DFT results

With PBEsol on HSE06 geometries, we obtain for the V_{P}–V_{In} pair in zinc-blende InP [No. 216] (charge +1, spin 1/2, about Cs symmetry, nucleus: In with 4 P at 2.53 to 2.58 Å, 2.55 Å from the atom with the most spin, mean of 2 alike) a net unpaired spin inside the atomic Voronoi polyhedron of 0.009 electrons.
Calculations on the appearance of Br⁺ from gaseous GaH₂Br under electron impact (co-products: GaH₂ + 2 e⁻) with PBE0-D3(BJ)//ωB97X-D3(BJ) (remark: not checked against measurements) yield a thermochemical onset at 0 K of 15.70 eV.
With PBE0-D3(BJ), we obtain for the gas-phase reaction GeF4(AsH3) → GeF4 + AsH3 (remark: a ligand is only loosely held) a Ge-L bond length in the reactant (L = leaving ligand, bound through As) of 3.521 Å, a Wiberg-Mayer bond order to the leaving group (total) of 0.07, an atoms-in-molecules (AIM) charge on the leaving ligand in the reactant of 0.05 e and an electronic dissociation energy to unrelaxed fragments of 15 kJ mol⁻¹.
With r²SCAN+rVV10, we obtain for the reaction Si2Cl6 → Si2Cl3* + Cl* + Cl* + Cl* (in which further bonds part too) on clean (110) surface of tungsten (1.13 nm² cell) (remark: this method missed its lab check on barriers) a transition-state energy relative to the separated reactants of -0.75 eV.
Calculations on the Pd + La system (two neutral atoms in free space) (lowest electronic state found, relative to the separate atoms) with scalar-relativistic PBE0 (remark: not checked against measurements) yield a V(r = 0.35 Å) of 9400.1 eV, a V(r = 0.4 Å) of 6535.6 eV, a V(r = 0.45 Å) of 4708.7 eV, a V(r = 0.5 Å) of 3466.1 eV, a V(r = 0.6 Å) of 1929.7 eV and a V(r = 0.7 Å) of 1116.6 eV.
With r2SCAN, we obtain for a Zn atom (neighbours O at 1.93, 1.93, 1.99 and 2.04 Å; nearest metal Zn at 2.69 Å; 2.54 Å from the defect) at interstitial H (charge 0; as H on metal; nearest metals Zn at 1.7 Å, Zn at 2.1 Å, Zn at 2.5 Å, Zn at 2.8 Å and Zn at 3.1 Å) in indium zinc oxide (amorphous, 1 In per 3 Zn) (remark: a learned potential made the glass; the structure isn't a minimum in HSE06; the isotropic part lacks core polarization; this form is never the stable one in HSE06) a Fermi contact term a_iso for ⁶⁷Zn of -8.7 MHz, a ⁶⁷Zn HFC tensor principal value of least magnitude of -7.8 MHz, a principal value of A(⁶⁷Zn) with the second-largest magnitude of -8.7 MHz and a zinc-67 principal hyperfine parameter A of largest magnitude of -9.8 MHz.
Calculations on a Zn atom (bonded to 4 O; 3.55 Å from the defect) at an O vacancy (charge 0; the missing O was bonded to 1 Ga and 2 Zn; nearest metals Ga at 1.5 Å, Zn at 1.6 Å, Zn at 2.0 Å, Ga at 3.1 Å and Zn at 3.6 Å) in amorphous Ga-Zn oxide (Ga:Zn = 1:2) with HSE06 on r²SCAN geometries (remark: such values missed their lab check; a learned potential made the glass) yield a nuclear quadrupole coupling constant C_Q of ⁶⁷Zn of -14.2 MHz.
Calculations on the bond scission of adsorbed RuO(C₆H₆) that gives Ru(C₆H₆)* and O* on ruthenium (101̄1) with rev-vdW-DF2 (remark: close to its periodic image, so may depend on the cell's size) yield a ruthenium-oxygen distance in the activated complex (bond being broken) of 2.45 Å, a rigid-slab imaginary frequency at the first-order saddle point, given as a positive number of 163 cm⁻¹, a net Bader charge of the adsorbate at the transition state of -1.02 e and an E_ZPE(TS) − E_ZPE(IS) of -0.01 eV.
Calculations on the P-doped Σ3 (110) twist grain boundary of bcc Mo (substituting for Mo, 2.37 solute atoms per nm²) with PBEsol + Landauer transport (remark: the same calculation in r2SCAN missed its lab check on pure metals' clean boundaries; the solute changed the boundary's structure; may not be converged) yield a Δγ_GB (specific resistance change from the clean GB) of 0.165 fΩ m², a specific resistance of 0.906 fΩ m², a mean reflection coefficient for electrons of 52.0 % and a Landauer G/A of 0.5744 ×10¹⁵ S/m².
Calculations on the Al(CH₃)₂Cl₂* + TiCl₃* ⟶ Ti(CH₃)Cl₃* + Al(CH₃)Cl₂* step at the Al-terminated γ-TiAl (110) slab with rev-vdW-DF2 (remark: this method puts whole depositions too far uphill) yield a surface reaction energy ΔE, each adsorbate in its own cell of -0.64 eV.
With PBE0-D3(BJ)//ωB97X-D3(BJ), we obtain for the gas-phase dissociative ionization e⁻ + GeHMe → GeH + CH3⁺ + 2 e⁻ (remark: not checked against measurements) a thermochemical onset at 0 K of 12.64 eV.
With rev-vdW-DF2//r²SCAN+rVV10, we obtain for the reaction Hf(MeCp)2Me(OMe) → Hf(MeCp)2(OMe)* + Me* (Hf(MeCp)2Me(OMe) = methoxo(methyl)bis(methylcyclopentadienyl)hafnium) on amorphous TiO2 with 4.1 OH per nm² (1.46 nm² cell) (remark: r2SCAN+rVV10 missed its lab check on barriers; a lower path may exist; one patch of a glass that a learned potential made; the saddle covers only part of the step) an activation energy from the adsorbed state of 0.89 eV and a transition-state energy relative to the separated reactants of -0.43 eV.
With B2GP-PLYP-D3(BJ)//ωB97X-D3(BJ), we obtain for gaseous HfCl3(acac) (name: (acetylacetonato)trichlorohafnium) (remark: not checked against measurements) a first vertical ionization energy of 9.79 eV, an adiabatic ionization energy of 9.24 eV, a vertical electron affinity of 1.08 eV, an electron affinity E(optimized neutral) − E(optimized anion) of 1.63 eV and a VDE (anion) of 2.08 eV.
With PBE0-D3(BJ), we obtain for the gas-phase reaction AlH2(CH2CHCH2) → AlH + CH3CHCH2 (remark: the same calculation in ωB97M-V missed its lab check) a Δ_rH(298 K) of 145.5 kJ mol⁻¹ and a Δ_rS(298 K, 1 bar) of 147 J/(mol K).
With HSE06 on r²SCAN geometries, we obtain for an O atom (bonded to 2 Ga and 1 Zn at 1.83 to 2.11 Å) in a-InGaZnO (In:Ga:Zn = 1:1:2) (defect-free, quenched sample 6) (remark: such values missed their lab check; a learned potential made the glass) a NQCC C_Q for ¹⁷O of -4.24 MHz.
Calculations on an O vacancy near the interface of amorphous HfO2 on amorphous In2O3 (4.2 Å into the amorphous In2O3 from interface 2, at a site bonded to 4 In) with HSE06 (remark: one site in one model; the defect moves or rebonds away from this site) yield a spin-only total magnetic moment of the supercell, charge state +2 of 0.00 μ_B and a shortest In–In internuclear distance across the vacancy with defect charge q = +2 of 3.30 Å.
Calculations on the gas-phase reaction SnMe3I → SnMe2I + Me with ωB97M-V//PBE0-D3(BJ) yield a ΔH_diss(298 K) of the bond of 286.0 kJ mol⁻¹, a G(products) − G(reactants) at 298 K and 1 bar of 237 kJ mol⁻¹, a G(products) − G(reactants) at 500 K and 1 bar of 202 kJ mol⁻¹ and a G(products) − G(reactants) at 700 K and 1 bar of 168 kJ mol⁻¹.
With ωB97X-D3(BJ), we obtain for gaseous Ge(allyl)2⁺ (doublet, cation of: bis(allyl)germanium) an energy of zero-point vibrations of 3.837 eV.
With ωB97M-V//r²SCAN+rVV10, we obtain for the etch step CH3F(g) → CH3 (on 1 O) + F (on 1 Al) (CH3F breaking its C-F bond) on bare alpha-Al₂O₃(0001) (1.37 nm² cell) (remark: not checked against measurements) an E_ads of the reactant prior to reaction (more negative = stronger binding) of -1.04 eV and a ΔE_rxn (separated reactants → product) of -1.89 eV.
With ωB97X-D3(BJ), we obtain for the transition state for the gas-phase ligand-exchange reaction SiBr₄ + Al(CH₃)₃ → SiBr₃CH₃ + Al(CH₃)₂Br (singlet path) a Si···Br separation in the bond undergoing cleavage of 2.29 Å, a Mayer bond order of the scissile silicon–bromine bond of 0.93, an Al···C separation in the bond undergoing cleavage of 2.04 Å, a Mayer bond order of the scissile aluminum–carbon bond of 0.71, a Si···C separation in the nascent bond of 2.44 Å and a BO_Mayer(Si–C) of the forming bond of 0.46.
With r²SCAN+rVV10, we obtain for polar o-HfO₂ co-doped on the cation sublattice with Gd (6.25%) and Nb (6.25%) (stress-free, one quasi-random Hf28Gd2Nb2O64 cell, uniform polarization reversal with the polar and spacer layers swapping roles) a mean distance moved by the anions relative to the cations of 0.573 Å and an effective charge per anion over the polarisation reversal path of -1.96 e.
Calculations on a C atom (bonded to 3 H and Al; one of 2 alike) of intact adsorbed AlMe2Cl on uncovered (111) face of CoSi₂ with a terminal silicon–cobalt–silicon trilayer (coverage 0.91 per nm²) with r²SCAN ΔSCF on r²SCAN+rVV10 geometries (remark: not checked against measurements; at best metastable, as a reacted form is lower) yield a ΔBE(C 1s) vs. C bonded to 3 H and Al in AlMe2Cl(g) (adsorbate-free surface work function added) of -2.11 eV, an initial-state part of the C 1s shift (relative to C bonded to 3 H and Al in gaseous AlMe2Cl, after adding the adsorbate-free surface's work function) of 0.06 eV and a final-state (screening) part of the C 1s shift (relative to C bonded to 3 H and Al in gaseous AlMe2Cl, after adding the adsorbate-free surface's work function) of -2.17 eV.
Calculations on the C + Ni system (two neutral atoms in free space) (lowest electronic state found, relative to the separate atoms) with scalar-relativistic r²SCAN (remark: not checked against measurements) yield a V(r = 0.35 Å) of 944.9 eV, a V(r = 0.4 Å) of 675.8 eV, a V(r = 0.45 Å) of 488.2 eV, a V(r = 0.5 Å) of 351.8 eV, a V(r = 0.6 Å) of 179.6 eV and a V(r = 0.7 Å) of 93.80 eV.
With transition-state theory with Eckart tunneling on PBE0-D3(BJ)//ωB97X-D3(BJ), we obtain for the exchange reaction SiH(CH₃)₃(g) + Zn(C₂H₅)₂(g) → Si(CH₂CH₃)(CH₃)₃(g) + ZnH(C₂H₅)(g) (remark: not checked against measurements) a log₁₀[k_∞(100 °C)/(cm³ molec⁻¹ s⁻¹)] of -34.6, a log₁₀[k_∞(200 °C)/(cm³ molec⁻¹ s⁻¹)] of -30.6, a log₁₀[k_∞(300 °C)/(cm³ molec⁻¹ s⁻¹)] of -27.9 and a log₁₀[k_∞(400 °C)/(cm³ molec⁻¹ s⁻¹)] of -26.0.
Calculations on an In atom (neighbours O at 2.06, 2.16, 2.18, 2.19, 2.24 and 2.28 Å; nearest metal Zn at 3.01 Å; 4.04 Å from the defect) at an O vacancy (charge +1; the missing O was bonded to 1 Ga and 2 Zn; nearest metals Ga at 1.5 Å, Zn at 1.8 Å, Zn at 2.1 Å, Zn at 3.4 Å and Ga at 3.6 Å) in low-density amorphous InGaZnO₄ (5.24 g/cm³) with HSE06 on r²SCAN geometries (remark: not checked against measurements; a learned potential made the glass; this method's Ga and In couplings were 30 to 70% too small in two measured radicals; the isotropic part lacks core polarization; this form is never the stable one in HSE06) yield an isotropic hyperfine parameter a for In-115 of 74.4 MHz, a principal ¹¹⁵In hyperfine coupling constant of least magnitude of 70.5 MHz, a principal value of A(¹¹⁵In) with the second-largest magnitude of 70.9 MHz and an A_max(¹¹⁵In) (hyperfine principal value of largest magnitude) of 81.7 MHz.
With ωB97M-V/SMD//B3LYP-D4, we obtain for the second transition state in the aqueous oxidation of the Si-H bond of Si(OH)2F-H by HO2⁻ (3 further explicit waters, etchant at 1 mol/L, multistep oxidation; at this point: H-O forms, Si-H breaks and O-O breaks) (remark: probably too high, as this functional overestimates saddles with a long O-O bond) a Wiberg bond order between the central Si and the leaving H of 0.51, an intrinsic atomic orbital (IAO) charge on the Si center of 1.77 e and an IAO charge on the leaving H of -0.14 e.
With rev-vdW-DF2 with spin-orbit coupling, we obtain for a 5-layer stack of MoS2 in AbA BcB CbC BcB CbC stacking (sites lettered from the bottom, anions in capitals) (remark: not checked against measurements) an E_C − E_vac,top at 0.53 of the Γ→K path of -4.616 eV, a layer-projected weight of the conduction band minimum (CBM) on layer 1 from the bottom of 12 %, a layer-projected weight of the conduction band minimum (CBM) on layer 2 from the bottom of 25 %, a layer-projected weight of the conduction band minimum (CBM) on layer 3 from the bottom of 29 %, a layer-projected weight of the conduction band minimum (CBM) on layer 4 from the bottom of 26 % and a layer-projected weight of the conduction band minimum (CBM) on layer 5 from the bottom of 8 %.
With HSE06-D3(BJ) on r²SCAN+rVV10 geometries, we obtain for an isolated HCl molecule on defect-free, free-standing hexagonal bilayer SiO₂ (at the transition state for passing through) a theoretical HOMO–LUMO gap at the Γ point in a periodic sheet of 84 atoms of 6.89 eV.
Calculations on the Si + Sb system (two neutral atoms in free space) (lowest electronic state found, relative to the separate atoms) with scalar-relativistic PBE0 (remark: not checked against measurements) yield a V(r = 1.3 Å) of 34.30 eV, a V(r = 1.4 Å) of 22.49 eV, a V(r = 1.5 Å) of 14.13 eV, a V(r = 1.6 Å) of 8.201 eV, a V(r = 1.8 Å) of 1.267 eV and a V(r = 2 Å) of -1.687 eV.
Calculations on (N + F)-doped rutile TiO₂ (8-f.u. cell, O sites substituted with 1 N and 1 F) (lowest arrangement found, stress-free, space group Cm, the ideal rutile cell's axes a ≤ b) with r²SCAN+rVV10 (remark: not checked against measurements; undoped rutile TiO2 comes out much too soft; includes local shifts around the defects) yield a mean polar off-centring of titanium along the a axis of 0.012 Å, a b component of the average Ti polar displacement of 0.012 Å, a mean polar off-centring of titanium along the c axis of 0.022 Å and an ionic dipole moment per unit volume from formal charges of 5.8 μC cm⁻².
Calculations on the reaction ZnCl2(N2H4)* + 2 H* (on O) → Zn vacancy holding 2 H + ZnCl2(N2H4)(g) at a top Zn atom (originally bonded to 3 O) on bare wz-ZnO(101̄0) (1.34 nm² cell) with HSE06-D3(BJ)//r²SCAN+rVV10 (remark: not checked against measurements; a state may be metastable) yield an energy to desorb the etch product of 3.86 eV.
With r²SCAN+rVV10, we obtain for an inhibitor layer of trichloro(propyl)silane (bound by Si(nPr)Cl3 → SiC3H7Cl2* + Cl*) on bare TiN(100) (1.78 nm² cell, 0.6 molecules per nm²) (remark: its electronic state is in doubt) a mean silicon-titanium bond length to the surface of 2.60 Å, a mean chlorine-titanium bond length to the surface of 2.71 Å, a mean net Bader charge of the largest adsorbed fragment per molecule of -0.62 e and a difference in cell dipole moment, inhibited minus uninhibited surface (positive if its positive end points outward) of -0.78 e Å.